crystal & case & functional & remark & E − E_Pca2_1 [meV per formula unit] \\
\hline
HfO$_{2}$:Sc,Nb (6.25 and 6.25 cat%, respectively) in the monoclinic P21/c phase & fully relaxed Hf$_{28}$Sc$_{2}$Nb$_{2}$O$_{64}$ supercell, one special quasi-random structure & r2SCAN+rVV10 & not checked against measurements & -44.0 \\